HfSiO4 (space group I41/amd, No. 141), Ru-on-Si substitution (RuSi) by r²SCAN => dNN(Ru–O) at q = +3 1.72 Å, off-centre displacement of the Ru atom at charge +3 0.20 Å, dNN(Ru–O) at q = +2 1.76 Å, off-centre displacement of the Ru atom at charge +2 0.00 Å, dNN(Ru–O) at q = -1 1.89 Å, off-centre displacement of the Ru atom at charge -1 0.01 Å
rhombohedral BaTiO3, Ru-on-Ba substitution (RuBa) by HSE06 (remark: this charge state isn't settled) => dNN(Ru–O) at q = +6 1.59 Å, off-centre displacement of the Ru atom at charge +6 1.14 Å